DFT results

Formula	System	Method	Remark	Result
low-density amorphous InGaZnO4 (5.24 g/cm³)	O atom (bonded to 1 In and 2 Ga; 3.53 Å from the defect) at interstitial H (charge +1; as a hydroxyl; nearest metals Ga at 2.5 Å, Zn at 2.5 Å, Zn at 2.9 Å, In at 3.1 Å and In at 3.4 Å)	LAK on r2SCAN geometries	such values missed their lab check; a learned potential made the glass	electric quadrupole coupling constant C_Q of the O-17 nucleus 5.93 MHz
Ga2O3 with an amorphous structure	O atom (bonded to 3 Ga at 1.83 to 1.92 Å), sample 1, generated by quenching, no defect introduced	LAK on r2SCAN geometries	such values missed their lab check; a learned potential made the glass	electric quadrupole coupling constant C_Q of the O-17 nucleus 5.16 MHz
amorphous In-Ga oxide (In:Ga = 3:1)	O atom (bonded to 3 In; 3.64 Å from the defect) at an O vacancy (charge 0; the missing O was bonded to 3 In and 1 Ga; nearest metals In at 1.9 Å, In at 2.2 Å, In at 2.5 Å, Ga at 3.1 Å and Ga at 3.5 Å)	LAK on r2SCAN geometries	such values missed their lab check; a learned potential made the glass; it may ionize in a larger cell; includes a lasting rearrangement of the glass	electric quadrupole coupling constant C_Q of the O-17 nucleus 3.82 MHz
amorphous 1:4:1 indium-gallium-zinc oxide	O atom (bonded to 3 Ga; 2.63 Å from the defect) at interstitial H (charge -1; as a hydroxyl; nearest metals Ga at 2.4 Å, Zn at 2.5 Å, Zn at 2.5 Å, Ga at 2.8 Å and In at 3.0 Å)	r2SCAN	such values missed their lab check; a learned potential made the glass; it may ionize in a larger cell; metals trap two of the electrons, and in HSE06 such forms are almost never as stable as charge +1	electric quadrupole coupling constant C_Q of the O-17 nucleus 4.64 MHz; EFG tensor asymmetry 0.37
amorphous In-Ga oxide (In:Ga = 1:5)	O atom (bonded to 1 In and 2 Ga; 2.83 Å from the defect) at an O vacancy holding one H (charge +1; as H on metal; the missing O was bonded to 3 Ga; nearest metals Ga at 1.8 Å, Ga at 2.2 Å, Ga at 2.3 Å, Ga at 2.8 Å and Ga at 3.4 Å)	r2SCAN	such values missed their lab check; a learned potential made the glass; the sign means little, as η is near 1	electric quadrupole coupling constant C_Q of the O-17 nucleus 5.67 MHz; EFG tensor asymmetry 0.95
amorphous 3:1:2 indium-gallium-zinc oxide	O atom (bonded to 2 In and 1 Zn at 2.05 to 2.20 Å), sample 2, generated by quenching, no defect introduced	r2SCAN	such values missed their lab check; a learned potential made the glass	electric quadrupole coupling constant C_Q of the O-17 nucleus 3.25 MHz; EFG tensor asymmetry 0.16
amorphous 5:1:6 indium-gallium-zinc oxide	O atom (bonded to 4 In; 2.82 Å from the defect) at interstitial H (charge -1; as a hydroxyl; nearest metals In at 2.6 Å, Zn at 2.6 Å, In at 2.7 Å, Zn at 2.7 Å and In at 2.8 Å)	LAK on r2SCAN geometries	such values missed their lab check; a learned potential made the glass; the structure isn't a minimum in HSE06; it may ionize in a larger cell; metals trap two of the electrons, and in HSE06 such forms are almost never as stable as charge +1	electric quadrupole coupling constant C_Q of the O-17 nucleus 2.02 MHz
amorphous 1:1:4 indium-gallium-zinc oxide	O atom (bonded to 2 Ga and 1 Zn; 2.48 Å from the defect) at interstitial H (charge -1; as H on metal; nearest metals Ga at 1.5 Å, Ga at 2.3 Å, Zn at 2.5 Å, Zn at 3.0 Å and Ga at 3.1 Å)	HSE06 on r2SCAN geometries	such values missed their lab check; a learned potential made the glass; usually not the lowest form at this charge	electric quadrupole coupling constant C_Q of the O-17 nucleus 6.27 MHz
a-InGaO (In:Ga = 1:2)	O atom (bonded to 1 In and 2 Ga; 2.84 Å from the defect) at an O vacancy holding two H (charge 0; as two H on metals; the missing O was bonded to 4 Ga; nearest metals Ga at 1.6 Å, Ga at 2.1 Å, Ga at 2.3 Å, Ga at 2.3 Å and Ga at 3.2 Å)	LAK on r2SCAN geometries	such values missed their lab check; a learned potential made the glass	electric quadrupole coupling constant C_Q of the O-17 nucleus 5.04 MHz
amorphous In-Ga-Zn oxide (In:Ga:Zn = 2:1:1)	O atom (bonded to 2 In and 1 Ga; to 2 In, 1 Ga and 1 Zn without the defect; 1.73 Å from the defect) at interstitial H (charge +1; as a hydroxyl; nearest metals Zn at 2.5 Å, Ga at 2.5 Å, In at 2.6 Å, Ga at 2.7 Å and In at 2.8 Å)	r2SCAN	such values missed their lab check; a learned potential made the glass; the sign means little, as η is near 1	electric quadrupole coupling constant C_Q of the O-17 nucleus 2.91 MHz; EFG tensor asymmetry 0.91
amorphous 5:1:3 indium-gallium-zinc oxide	O atom (bonded to 2 In and 2 Zn; 3.13 Å from the defect) at interstitial H (charge -1; as a hydroxyl; nearest metals Zn at 2.4 Å, In at 2.6 Å, In at 2.7 Å, In at 2.7 Å and In at 2.8 Å)	r2SCAN	such values missed their lab check; a learned potential made the glass; it may ionize in a larger cell; metals trap two of the electrons, and in HSE06 such forms are almost never as stable as charge +1	electric quadrupole coupling constant C_Q of the O-17 nucleus -2.59 MHz; EFG tensor asymmetry 0.27
amorphous In-Ga-Zn oxide (In:Ga:Zn = 1:2:1)	O atom (bonded to 3 In and 1 Zn; 2.97 Å from the defect) at interstitial H (charge +1; as a hydroxyl; nearest metals Zn at 2.4 Å, Ga at 2.4 Å, In at 2.4 Å, Ga at 2.8 Å and In at 2.8 Å)	LAK on r2SCAN geometries	such values missed their lab check; a learned potential made the glass	electric quadrupole coupling constant C_Q of the O-17 nucleus -2.29 MHz
amorphous 4:2:3 indium-gallium-zinc oxide	O atom (bonded to 1 In, 1 Ga and 2 Zn; 3.69 Å from the defect) at an O vacancy (charge 0; the missing O was bonded to 3 In and 1 Zn; nearest metals In at 1.9 Å, In at 2.2 Å, Zn at 2.3 Å, In at 2.3 Å and Zn at 3.2 Å)	HSE06 on r2SCAN geometries	such values missed their lab check; a learned potential made the glass; it may ionize in a larger cell	electric quadrupole coupling constant C_Q of the O-17 nucleus -2.22 MHz
a-InZnO (In:Zn = 5:1)	O atom (bonded to 3 In and 1 Zn at 1.92 to 2.50 Å), sample 2, generated by quenching, no defect introduced	r2SCAN	such values missed their lab check; a learned potential made the glass	electric quadrupole coupling constant C_Q of the O-17 nucleus -1.60 MHz; EFG tensor asymmetry 0.76
amorphous Ga-Zn oxide (Ga:Zn = 1:2)	O atom (bonded to 4 Zn; 3.94 Å from the defect) at an O vacancy holding one H (charge -1; as H on metal; the missing O was bonded to 2 Ga and 1 Zn; nearest metals Zn at 1.6 Å, Ga at 1.8 Å, Zn at 3.0 Å, Ga at 3.2 Å and Zn at 3.3 Å)	r2SCAN	such values missed their lab check; a learned potential made the glass; metals trap two of the electrons, and in HSE06 such forms are almost never as stable as charge +1	electric quadrupole coupling constant C_Q of the O-17 nucleus -2.24 MHz; EFG tensor asymmetry 0.86
amorphous In2O3	O atom (bonded to 3 In; 2.59 Å from the defect) at interstitial H (charge -1; as H on metal; nearest metals In at 1.8 Å, In at 2.0 Å, In at 2.8 Å, In at 3.2 Å and In at 3.3 Å)	r2SCAN	such values missed their lab check; a learned potential made the glass; usually not the lowest form at this charge	electric quadrupole coupling constant C_Q of the O-17 nucleus 5.55 MHz; EFG tensor asymmetry 0.31
a-InGaO (In:Ga = 1:1)	O atom (bonded to 3 In and 1 Ga; 2.71 Å from the defect) at interstitial H (charge -1; as a hydroxyl; nearest metals In at 2.4 Å, In at 2.5 Å, Ga at 2.8 Å, In at 2.9 Å and In at 3.0 Å)	r2SCAN	such values missed their lab check; a learned potential made the glass; it may ionize in a larger cell; metals trap two of the electrons, and in HSE06 such forms are almost never as stable as charge +1; includes a lasting rearrangement of the glass; the sign means little, as η is near 1	electric quadrupole coupling constant C_Q of the O-17 nucleus 3.00 MHz; EFG tensor asymmetry 0.96
amorphous 1:3:2 indium-gallium-zinc oxide	O atom (bonded to 3 Ga; 2.92 Å from the defect) at an O vacancy holding one H (charge +1; as H on metal; the missing O was bonded to 1 In and 2 Ga; nearest metals Ga at 1.8 Å, In at 2.1 Å, Ga at 2.8 Å, Ga at 3.2 Å and Ga at 3.2 Å)	LAK on r2SCAN geometries	such values missed their lab check; a learned potential made the glass	electric quadrupole coupling constant C_Q of the O-17 nucleus 4.75 MHz
a-GaZnO (Ga:Zn = 2:1)	O atom (bonded to 2 Ga and 1 Zn; 3.24 Å from the defect) at an O vacancy holding one H (charge -1; as H on metal; the missing O was bonded to 3 Ga; nearest metals Ga at 1.4 Å, Ga at 1.6 Å, Ga at 2.2 Å, Ga at 3.4 Å and Zn at 3.4 Å)	LAK on r2SCAN geometries	such values missed their lab check; a learned potential made the glass; metals trap two of the electrons, and in HSE06 such forms are almost never as stable as charge +1	electric quadrupole coupling constant C_Q of the O-17 nucleus 5.21 MHz
amorphous 2:1:2 indium-gallium-zinc oxide	O atom (bonded to 1 In and 3 Zn; 3.15 Å from the defect) at an O vacancy holding one H (charge +1; as H on metal; the missing O was bonded to 3 In and 1 Zn; nearest metals Zn at 1.8 Å, In at 2.2 Å, In at 2.4 Å, In at 2.6 Å and In at 3.2 Å)	LAK on r2SCAN geometries	such values missed their lab check; a learned potential made the glass	electric quadrupole coupling constant C_Q of the O-17 nucleus 1.74 MHz
amorphous In-Ga-Zn oxide (In:Ga:Zn = 2:2:1)	O atom (bonded to 3 Ga at 1.82 to 2.16 Å), defect-free, quenched sample 7	r2SCAN with semicore states	such values missed their lab check; a learned potential made the glass	electric quadrupole coupling constant C_Q of the O-17 nucleus 4.78 MHz
a-InZnO (In:Zn = 1:5)	O atom (bonded to 1 In and 3 Zn; 3.32 Å from the defect) at an O vacancy (charge 0; the missing O was bonded to 3 In and 2 Zn; nearest metals In at 1.5 Å, Zn at 2.2 Å, Zn at 2.3 Å, In at 2.6 Å and In at 2.6 Å)	r2SCAN	such values missed their lab check; a learned potential made the glass; the sign means little, as η is near 1	electric quadrupole coupling constant C_Q of the O-17 nucleus 1.29 MHz; EFG tensor asymmetry 0.96
amorphous 3:1:1 indium-gallium-zinc oxide	O atom (bonded to 4 In at 2.13 to 2.39 Å), sample 4, generated by quenching, no defect introduced	r2SCAN	such values missed their lab check; a learned potential made the glass	electric quadrupole coupling constant C_Q of the O-17 nucleus 1.17 MHz; EFG tensor asymmetry 0.41
a-InZnO (In:Zn = 1:1)	O atom (bonded to 1 In and 2 Zn; 2.26 Å from the defect) at interstitial H (charge -1; as a hydroxyl; nearest metals In at 2.6 Å, In at 2.7 Å, In at 2.7 Å, Zn at 2.9 Å and Zn at 3.1 Å)	HSE06 on r2SCAN geometries	such values missed their lab check; a learned potential made the glass; metals trap two of the electrons, and in HSE06 such forms are almost never as stable as charge +1; includes a lasting rearrangement of the glass	electric quadrupole coupling constant C_Q of the O-17 nucleus -3.40 MHz